DFT results

With r2SCAN+rVV10, we obtain for Ag2HgGeTeS3 in Cm (remark: without LO-TO splitting) a highest-frequency Γ mode without LO–TO splitting of 377 cm-1.
With r2SCAN meta-GGA, we obtain for B2 RuGa in Pm-3m a mean onsite force constant of the ruthenium atoms of 148 N/m and a mean onsite force constant of the gallium atoms of 152 N/m.
With r2SCAN meta-GGA, we obtain for Zr4Al3 in P6/mmm a √⟨u_c²⟩ of Zr at 298 K of 0.065 angstrom, a root-mean-square displacement of zirconium perpendicular to the c axis at 298 K of 0.066 angstrom, a √⟨u_c²⟩ of Al at 298 K of 0.084 angstrom and a root-mean-square displacement of aluminum perpendicular to the c axis at 298 K of 0.070 angstrom.
With r2SCAN meta-GGA, we obtain for Ba4Ta2WO12 in R3m (at 600 K) a wavenumber below which vibrational modes carry 50% of the heat current of 56 cm-1 and a wavenumber below which vibrational modes carry 90% of the heat current of 316 cm-1.
With r2SCAN+U and HSE06, we obtain for Co3FeSe4 in Cm a static relative permittivity of 9.
With HSE06+SOC, we obtain for NaPd3Si2 in Imm2 an intrinsic carrier density at 300 K of 1.1e+21 cm^-3, an intrinsic carrier density at 600 K of 1.1e+21 cm^-3 and an intrinsic carrier density at 900 K of 1.2e+21 cm^-3.
Calculations on Gd(SO4)(OH) in P21/c with HSE06 hybrid DFT yield an optical dielectric constant of 3.00, a refractive index of 1.73, a birefringence δ of 0.020, a reflectance R (hν < E_g) of 0.072 and an electronic contribution to the polarizability of 8.37 Å³ per formula unit.
With r2SCAN meta-GGA, we obtain for Ag2TaNbO6 in P4/mmm (remark: has imaginary modes; without LO-TO splitting) a highest-frequency Γ mode without LO–TO splitting of 851 cm-1.
With r2SCAN+rVV10, we obtain for RhSF in P3m1 a one-dimensional r.m.s. amplitude of vibration of rhodium atoms at 298 K of 0.083 angstrom, a one-dimensional r.m.s. amplitude of vibration of sulfur atoms at 298 K of 0.087 angstrom and a one-dimensional r.m.s. amplitude of vibration of fluorine atoms at 298 K of 0.107 angstrom.
Calculations on TaRu7 in P-6m2 with r2SCAN meta-GGA yield a superconducting gap Δ of 1.1 meV, a relative spread of the superconducting gap of 34 %, a London penetration length of 44 nm, a coherence length in the superconducting state of 46 nm, an electronic specific heat coefficient γ including electron-phonon enhancement of 35 mJ/(K² mol of formula units) and a total density of states at E_F (spin up + spin down) of 1.06 per eV per atom.
Calculations on Cs2AgNbS4 in Fddd with r2SCAN+rVV10 yield a centroid of the Cs-projected phonon DOS of 54 cm-1, a centroid of the Ag-projected phonon DOS of 84 cm-1, a centroid of the Nb-projected phonon DOS of 223 cm-1 and a centroid of the S-projected phonon DOS of 225 cm-1.
With HSE06+SOC, we obtain for hole-type charge carriers in ordered Mg0.25Zn0.75O in Cm a S (300 K, doping 1e+18 cm⁻³) of 651 μV K⁻¹, a S (300 K, doping 1e+19 cm⁻³) of 454 μV K⁻¹, a S (300 K, doping 1e+20 cm⁻³) of 266 μV K⁻¹ and a S (300 K, doping 1e+21 cm⁻³) of 117 μV K⁻¹.
With r2SCAN+SOC, we obtain for electrons in Zn2Sn2Sb3P in C2 (remark: The undoped crystal's own electrons and holes change the coefficient by 10 μV/K or more up to 10¹⁹ per cm³ at 600 K and up to 10¹⁹ at 900 K, and the second set's often at heavier doping and lower temperature too. Those values hang on the gap, and on giving electrons and holes the same relaxation time. r2SCAN usually makes a gap too narrow. HSE06 gives these bands a gap of 0.55 eV) a S (900 K, doping 1e+18 cm⁻³) of -102 μV K⁻¹, a S (900 K, doping 1e+19 cm⁻³) of -209 μV K⁻¹, a S (900 K, doping 1e+20 cm⁻³) of -179 μV K⁻¹ and a S (900 K, doping 1e+21 cm⁻³) of -93 μV K⁻¹.
Calculations on TlHg5Cl11 in C2/m with r2SCAN+rVV10 yield a Tl a-axis RMS displacement at 298 K of 0.300 angstrom, a u_rms(Tl) along b at 298 K of 0.239 angstrom, a √⟨u_c²⟩ of Tl at 298 K of 0.181 angstrom, a Hg a-axis RMS displacement at 298 K of 0.169 angstrom, a u_rms(Hg) along b at 298 K of 0.189 angstrom and a √⟨u_c²⟩ of Hg at 298 K of 0.162 angstrom.
With HSE06+SOC, we obtain for free carriers (electrons) in BaMgBiF in P4/nmm a maximum PF/τ at 300 K of 5.9 ×10¹⁰ W/(m K² s), a maximum PF/τ at 600 K of 21 ×10¹⁰ W/(m K² s) and a maximum PF/τ at 900 K of 42 ×10¹⁰ W/(m K² s).
Calculations on DyIr3B2 in P6/mmm with r2SCAN+SOC (remark: The undoped crystal's own electrons and holes change the coefficient by 10 μV/K or more up to 10²¹ per cm³ at 300 K, up to 10²¹ at 600 K and up to 10²¹ at 900 K, and the second set's often at heavier doping and lower temperature too. Those values, of which some even have their sign reversed, hang on the overlap, and on giving electrons and holes the same relaxation time. r2SCAN can close a real gap. In the DFT code and without spin-orbit coupling, HSE06 gives these bands no gap) yield a S (undoped, 300 K) of -11 μV K⁻¹, a S (undoped, 600 K) of -21 μV K⁻¹ and a S (undoped, 900 K) of -28 μV K⁻¹.
With PBEsol+SOC, we obtain for ThRhSi3 in I4mm a Drude plasma frequency of 3.9 eV, a ⟨v_F²⟩^(1/2) of 0.54 ×10⁶ m/s, a total density of states at E_F (spin up + spin down) of 0.33 per eV per atom, an electron-phonon coupling strength of 0.37, a λ_tr of 0.37 and a phonon energy at 50% of the integrated transport EPC strength λ_tr of 18 meV.
With r2SCAN meta-GGA, we obtain for monoclinic silicon diphosphate in P21/c (at a temperature of 600 K) a lattice thermal conductivity of 4.7 W/m-K, a lattice thermal conductivity without isotope scattering of 4.7 W/m-K, a lattice thermal conductivity of a polycrystal with 100 nm grains of 4.2 W/m-K, a thermal diffusivity due to phonons of 1.5 mm²/s, a constant-volume heat capacity of 3.14 MJ/(m³ K) and a heat-capacity-weighted relative anharmonic linewidth (% of phonon frequency) of 2.3.
With r2SCAN+U, we obtain for NiMn4O8 in C2/m a one-dimensional r.m.s. amplitude of vibration of nickel atoms at 0 K of 0.040 angstrom, a one-dimensional r.m.s. amplitude of vibration of manganese atoms at 0 K of 0.038 angstrom and a one-dimensional r.m.s. amplitude of vibration of oxygen atoms at 0 K of 0.051 angstrom.
With r2SCAN meta-GGA, we obtain for beta-MgPd3 in Pm-3m a mean onsite force constant of the magnesium atoms of 81 N/m and a mean onsite force constant of the palladium atoms of 121 N/m.
Calculations on CaNi2O4 in C2/c with r2SCAN+U and HSE06 yield a strongest IR peak position of 501 cm-1, an intensity of the strongest IR band of 599 km/mol, a total IR intensity of 3707 km/mol and a highest polar LO phonon frequency of 709 cm-1.
With r2SCAN+U, we obtain for MgMnO3 in Pnma a Mg a-axis RMS displacement at 298 K of 0.069 angstrom, a u_rms(Mg) along b at 298 K of 0.094 angstrom, a √⟨u_c²⟩ of Mg at 298 K of 0.074 angstrom, a Mn a-axis RMS displacement at 298 K of 0.049 angstrom, a u_rms(Mn) along b at 298 K of 0.051 angstrom and a √⟨u_c²⟩ of Mn at 298 K of 0.050 angstrom.
When Sm2O2S (P-3m1) is measured, the density is 6.9 g/cm³ (hexagonal). With r2SCAN meta-GGA, we obtain for samarium oxysulfide in P-3m1 (remark: 4f levels left out) a density of 6.83 g cm⁻³.
Calculations on free carriers (electrons) in silver aluminum diselenide in P-4m2 with r2SCAN+SOC yield a S (900 K, doping 1e+18 cm⁻³) of -412 μV K⁻¹, a S (900 K, doping 1e+19 cm⁻³) of -223 μV K⁻¹ and a S (900 K, doping 1e+20 cm⁻³) of -81 μV K⁻¹.
Calculations on SrVO(PO4) in C2/c (at a temperature of 300 K) with r2SCAN+U yield a median phonon mean free path for heat conduction of 9.2 nm, a thermal-conductivity-weighted median phonon group velocity of 3.0 km s⁻¹ and a thermal-conductivity-weighted median phonon lifetime of 3.2 ps.
With r2SCAN+rVV10 and r2SCAN, we obtain for caesium guanidinate in Pnma a dimensionless Fröhlich hole–phonon coupling constant of 10.6 and a mean longitudinal optical phonon energy of 22 meV.
Calculations on Nb2Se9 in P-1 with r2SCAN+SOC (remark: The undoped crystal's own electrons and holes change the coefficient by 10 μV/K or more up to 10¹⁸ per cm³ at 600 K and up to 10¹⁹ at 900 K, and the second set's often at heavier doping and lower temperature too. Those values, of which some even have their sign reversed, hang on the gap, and on giving electrons and holes the same relaxation time. r2SCAN usually makes a gap too narrow. HSE06 gives these bands a gap of 1.48 eV) yield a largest principal value of the undoped σ/τ tensor at 600 K of 0.0037 ×10¹⁸ per Ω m s, a largest principal value of the undoped σ/τ tensor at 900 K of 0.11 ×10¹⁸ per Ω m s, an undoped conductivity-to-relaxation-time ratio in the second most conductive principal direction at 600 K of 0.0012 ×10¹⁸ per Ω m s, an undoped conductivity-to-relaxation-time ratio in the second most conductive principal direction at 900 K of 0.029 ×10¹⁸ per Ω m s, a smallest principal value of intrinsic σ/τ at 600 K of 0.00069 ×10¹⁸ per Ω m s and a smallest principal value of intrinsic σ/τ at 900 K of 0.018 ×10¹⁸ per Ω m s.
Calculations on ZrPtSi in Pnma with r2SCAN meta-GGA yield a Zr a-axis RMS displacement at 298 K of 0.057 angstrom, a u_rms(Zr) along b at 298 K of 0.063 angstrom, a √⟨u_c²⟩ of Zr at 298 K of 0.057 angstrom, a Pt a-axis RMS displacement at 298 K of 0.063 angstrom, a u_rms(Pt) along b at 298 K of 0.062 angstrom and a √⟨u_c²⟩ of Pt at 298 K of 0.062 angstrom.
Calculations on Ruddlesden-Popper SrLa2Al2O7 with r2SCAN meta-GGA yield a highest polar LO phonon frequency of 807 cm-1.
Calculations on MgHfN2 in Pnma (at a temperature of 300 K) with r2SCAN meta-GGA yield a median v_g of heat-carrying phonons along the κ_max direction of 2.9 km s⁻¹ and a median relaxation time of heat-carrying phonons along the highest-κ direction of 36 ps.
Calculations on InTa7O19 in P-6c2 (at 300 K) with r2SCAN meta-GGA yield a median phonon mean free path for heat conduction of 1.9 nm, a thermal-conductivity-weighted median phonon group velocity of 2.2 km s⁻¹ and a thermal-conductivity-weighted median phonon lifetime of 1.1 ps.
With r2SCAN meta-GGA, we obtain for Y(CN2)F in P21/m (at a temperature of 300 K) a lattice thermal conductivity of 6.3 W/m-K, a lattice thermal conductivity without isotope scattering of 6.3 W/m-K, a lattice thermal conductivity of a polycrystal with 100 nm grains of 4.6 W/m-K, a thermal diffusivity due to phonons of 2.6 mm²/s, a constant-volume heat capacity of 2.40 MJ/(m³ K) and a heat-capacity-weighted relative anharmonic linewidth (% of phonon frequency) of 1.9.